Simulation summary

Calculations on CePtCl6 (C2/m) with r²SCAN+rVV10 yield an electron density of states mass of 48 m_e, an effective density of conduction states at 300 K of 8.4e+21 per cm³, a distance to the next conduction band of 0.01 eV, a hole mass of 2.2 m_e, a hole density of states mass of 13 m_e and an effective density of valence states at 300 K of 1.2e+21 per cm³.
With r²SCAN+rVV10, we obtain for Br8 Cs1 K2 Os1 (#10) a mean Bader basin volume (Cs) of 38.5 Å³, a mean Bader basin volume (K) of 20.4 Å³, a mean Bader basin volume (Os) of 15.5 Å³ and a mean Bader basin volume (Br) of 35.2 Å³.
With r²SCAN, we obtain for La12 Ni6 Zn1 (#204) a states at the Fermi level of 0.90 per eV per atom.
With r²SCAN, we obtain for Be1 O7 Si2 Sr2 (#113) a formation energy of -3.22 eV/atom.
Calculations on Ba2 I1 O2 S1 Sb1 (#11) with r²SCAN+rVV10 yield a nearest neighbours (Sb–O) of 1.95 Å, a nearest neighbours (Sb–S) of 2.43 Å, a nearest neighbours (Ba–O) of 2.64 Å and a nearest neighbours (Ba–I) of 3.62 Å.
With r²SCAN, we obtain for Zr4AlSi (P4/mcc) a permittivity at 633 nm (ε1) of 1.2 and a permittivity at 633 nm (ε2) of 19.
Calculations on wurtz-kesterite Li2ZnGeSe4 with r²SCAN yield a band centre from the valence band top (filled shells, Se 4p) of -1.80 eV.
With r²SCAN shifted to the HSE06 gap + spin-orbit coupling, we obtain for Bi1 Mg3 Sb1 (#11) a refractive index at 589 nm (along b) of 3.91, a refractive index at 589 nm (at 25° from a) of 4.04 and a refractive index at 589 nm (at 27° from c) of 4.12.
With r²SCAN, we obtain for Nd2 O9 W2 (#14) a distance to the next valence band of 0.00 eV.
With r²SCAN, we obtain for Lu1 Ni1 Os1 Si2 (#119) an absorption of a small sphere in water (400 to 700 nm) of 19 μm²/μm³ and an absorption of a small sphere in water (700 to 1350 nm) of 5.0 μm²/μm³.
With r²SCAN, we obtain for La2CuS4 (P21/m) a field gradient Vzz (Cu) of 4.48 ×10²¹ V/m², a field gradient's asymmetry (Cu) of 0.88, a quadrupole coupling size (Cu) of 23.9 MHz and a highest NQR line (Cu) of 13.4 MHz.
With r²SCAN+rVV10, we obtain for Sr2SnSeS3 (Ama2) an electron density of states mass of 0.47 m_e, an effective density of conduction states at 300 K of 8.2e+18 per cm³, a distance to the next conduction band of 0.30 eV, a hole mass of 1.7 m_e, a hole density of states mass of 2.1 m_e and an effective density of valence states at 300 K of 7.5e+19 per cm³.
With r²SCAN, we obtain for Ga3 Rh1 Y2 (#8) a shear modulus of 43.2 GPa, a Young's modulus of 112 GPa, a Poisson ratio of 0.30, a density of 6.89 g/cm³, a hydrostatic bulk modulus of 91.8 GPa and a universal anisotropy index of 0.47.
With r²SCAN+rVV10, we obtain for Fe2 Rb1 Te3 (#63) a volume of 31.4 Å³/atom.
Calculations on ordered ZnIn0.5Ga4.5 (#141) with r²SCAN yield a nearest neighbours (Zn–Ga) of 2.57 Å and a nearest neighbours (In–Ga) of 3.36 Å.
Calculations on Cu4 Sc1 Ti1 (#123) with r²SCAN yield a bulk modulus of 131 GPa.
Calculations on O7 Sc2 Te2 (#15) with r²SCAN yield an energy above hull of 80 meV/atom, a cohesive energy of 5.24 eV/atom, a density of 4.53 g/cm³ and a formation energy with spin-orbit coupling of -2.274 eV/atom.
With r²SCAN, we obtain for Ag5 Al1 (#10) a mean Bader charge (Ag) of -0.19 e and a mean Bader charge (Al) of 0.93 e.
Calculations on Pt7 Ti1 (#139) with r²SCAN yield a unscreened plasma energy of free electrons of 4.18 eV, a least unscreened plasma energy over polarisations of 2.86 eV, a plasmonic quality −ε1/ε2 at 633 nm of 0.46, a sunlight absorbed by an opaque piece of 29 %, a daylight through a 10 nm film of 14 % and a width of hyperbolic range of 0.00 eV.
With r²SCAN+rVV10, we obtain for C4H11GaN2S2 (#14) a nearest neighbours (N–H) of 1.02 Å, a nearest neighbours (H–C) of 1.09 Å, a nearest neighbours (Ga–S) of 2.27 Å and a nearest neighbours (H–S) of 2.29 Å.
Calculations on B2 K1 Nb1 O6 (#31) with r²SCAN yield a distance to the next valence band of 0.00 eV.
With r²SCAN, we obtain for Ni1 Y3 (#62) an elastic constant (C11) of 91.6 GPa, an elastic constant (C12) of 34.9 GPa, an elastic constant (C13) of 34.0 GPa, an elastic constant (C22) of 69.4 GPa, an elastic constant (C23) of 43.9 GPa and an elastic constant (C33) of 80.8 GPa.
Calculations on Cd1 Cl4 In1 Na1 (#11) with r²SCAN+rVV10 yield a field gradient Vzz (In) of 3.40 ×10²¹ V/m², a field gradient's asymmetry (In) of 1, a quadrupole coupling size (In) of 63.5 MHz and a highest NQR line (In) of 9.67 MHz.
Calculations on CuAlO(AsO4) (P21/c) with r²SCAN yield an electron effective mass of 27.00 m_e.